Computed values

r2SCAN+U+rVV10 run on Fe5Li3Na2O10 (P21/m) finished: cell volume per atom = 10 A^3/atom
r2SCAN+rVV10 run on Rb2K4Mg3Si3Te6Se6 (P-421m) finished: density = 4.00 g/cm³, energy relative to the most stable decomposition products = 12 meV/atom, E_coh = 3.39 eV/atom